First-principles data

crystal	symmetry	method	Mg-site bond length averaged over the 4 nearest neighbours [Å]
Zn2Mg2Se3Te	Pm, no. 6	PBEsol	2.588
TaLaMg2O6	C2/m, no. 12	PBEsol	2.016